Computed values

orthorhombic TiMoSi2 [Pmn2_1] by PET-MAD-S 1.6 (machine-learned potential) (remark: doubtful: it relaxed to a cell whose proportions differ from the given one's by over 8%) -> G_VRH 98.21 GPa, polycrystalline Young's modulus (Hill) 248.1 GPa
monoclinic Co2NiCu [C2/m] by DFT-LDA -> total magnetic moment per atom 0.90 μB per atom
(11-20) rhombohedral Ni3Cu3Al2 surface [R-3m], slab thickness = 4.1 Å by r2SCAN+rVV10 (remark: doubtful: it includes the strain energy of another functional's geometry) -> surface energy 2.11 J/m²
(110) chalcopyrite CuInSe2 surface [I-42d], slab thickness = 4.1 Å by PBE+D3 -> CBM depth below vacuum 3.92 eV [experiment: CuInSe2 (I-42d): electron affinity 4.58 eV]